1. bare W(110), reaction CHO2* → H* + CO2 at a full inhibitor layer of HCOOH (bound by HCOOH → CHO2* + ½ H2; 7.4 per nm²), 1.48 nm² cell: transition-state theory on rev-vdW-DF2//r2SCAN+rVV10 (remark: r2SCAN+rVV10 missed its lab check on layers' densities and losses) Arrhenius activation energy of the gaseous product's desorption step, 250 °C 1.25 eV, lg(k_des/s⁻¹) for gaseous product desorption, T = 250 °C 5.1
2. ClF3/m-ZrO2(-111) (clean surface), associative (non-dissociative) adsorption at 0.75 nm⁻²: rev-vdW-DF2//r2SCAN+rVV10 (remark: not checked against measurements; at best metastable, as a reacted form is lower in r2SCAN+rVV10) adsorption energy, defined as E(adsorbate/surface) − E(surface) − E(free adsorbate) -1.74 eV
3. amorphous In-Ga-Zn-O (In:Ga:Zn = 2:3:1), In atom (bonded to 5 O and 1 H; to 5 O without the defect; 1.99 Å from the defect) at interstitial H (charge -1; as H on metal; nearest metals Ga at 1.8 Å, In at 2.0 Å, Ga at 2.8 Å, Ga at 3.0 Å and Ga at 3.2 Å): HSE06 on r2SCAN geometries (remark: such values missed their lab check, which had only other elements; a learned potential made the glass; usually not the lowest form at this charge) ¹¹⁵In quadrupolar coupling constant C_Q 250 MHz
4. [Hf(C3H4O3)(OH)2(H2O)3] in water, pentagonal bipyramidal, singlet, ligand bound by 1 alcohol O and 1 carboxyl O; ligand, in any protonation state: L-lactate: ωB97M-V/SMD//B3LYP-D4 with 12 explicit outer waters total IAO charge of the explicit outer hydration shell -0.05 e
5. alpha-Si3N4, Ta substituting for Si (Ta_Si), Wyckoff 6c, CN = 4 (N), d_avg = 1.74 Å: r2SCAN with HSE06 band edges (remark: spin-orbit coupling matters here, and is left out; less sure for a partly filled d or f shell; a charge may not be stable; an unsure finite-size correction; the carriers may be the host's own; the host's gap may be too narrow; this method missed its lab check) (3-/4-) CTL above the VBM 5.96 eV, (3-/4-) CTL below the CBM 0.17 eV
6. pair of neutral Kr and Ta atoms in vacuum, collision treated classically, repulsive wall only, lowest state found, as a function of relative translational energy: scalar-relativistic LDA (remark: not checked against measurements) momentum-transfer cross section at 100 eV 5.03 Å², momentum-transfer cross section at 300 eV 3.18 Å², momentum-transfer cross section at 1000 eV 1.77 Å², momentum-transfer cross section at 3000 eV 0.987 Å²
7. Ru(0001) (bare) versus SiOCH, represented by methylated amorphous SiO2 with 2.8 Si–CH3 and 1.4 OH per nm², initial uptake of tricarbonyl(trimethylenemethane)ruthenium after the inhibitor trimethoxy(propyl)silane (100 Pa; a full layer wherever it stays), precursor supplied at 10 Pa: transition-state theory on rev-vdW-DF2//r2SCAN+rVV10 (no better than guessing on published processes) (remark: this method missed its lab check on sticking probabilities; first steps on ideal surfaces, not a film's selectivity; one patch of a glass that a learned potential made; the slab may have a lower form; this approach missed its lab check on selectivity; uptake on Ru(0001) may be too high; uptake on SiOCH may be too low) base-10 logarithm of the uptake rate on Ru(0001) relative to SiOCH at 150 °C 1.5
8. gaseous SiCl3(NEtMe), name: trichloro(ethylmethylamino)silane: ωB97M-V//ωB97X-D3(BJ) Cl(3p) character of the attached electron's orbital at the anion's equilibrium geometry 35 %, Si(3s) character of the attached electron's orbital at the anion's equilibrium geometry 26 %, Si(3p) character of the attached electron's orbital at the anion's equilibrium geometry 26 %, proportion of the added electron's orbital lying outside the occupied shells of the free atoms at the optimized anion geometry 4 %, √⟨r²⟩ of the excess-electron orbital at the anion's equilibrium structure 2.1 Å
9. wurtzite Ga0.75Sc0.25N with oxygen substituted on 12.5% of anion sites and a compensating cation-vacancy concentration of 4.17% of cation sites, unstressed, disorder represented by a single Ga34Sc12N42O6 quasirandom cell: r2SCAN+rVV10 ECN(O) 2.9, mean bond length of oxygen atoms 1.944 Å
10. amorphous In-Ga-Zn-O (In:Ga:Zn = 3:1:2), O atom (bonded to 3 In and 1 Ga; 3.15 Å from the defect) at interstitial H (charge +1; as a hydroxyl; nearest metals In at 2.6 Å, In at 2.7 Å, In at 2.8 Å, Ga at 2.8 Å and In at 2.9 Å): HSE06 on r2SCAN geometries (remark: such values missed their lab check; a learned potential made the glass) ¹⁷O quadrupolar coupling constant C_Q 3.53 MHz
11. a-In-Zn-O (In:Zn = 1:1) containing an H_i defect, EF = E_CBM, μ = ½E(H2): DD-PBE0 (remark: a learned potential made the glass; the activation energy is too high, to judge by measurements) standard deviation among samples of the sum E_f(most stable site) + long-range Em, charge +1 0.09 eV
12. Ni grown pseudomorphically on fcc Co(110): rev-vdW-DF2 (remark: the same calculation in r2SCAN+rVV10 missed its lab check on wetting) energy per atom to add ML 1, referenced to strain-free bulk metal (negative if wetting) -0.13 eV, energy per atom to add ML 2, referenced to strain-free bulk metal 0.01 eV, energy per atom to add ML 3, referenced to strain-free bulk metal 0.00 eV, Δγ = (EML/sub − E_sub − N E_bulk)/A -0.24 J/m^2, energy per atom for the first ML to go subsurface, under the outermost substrate layer 0.12 eV